OFR2 predicts that Zr2AgAs4 (P-4m2) has a density of states within about 0.2 eV of the Fermi level of 0.186 states/eV per atom.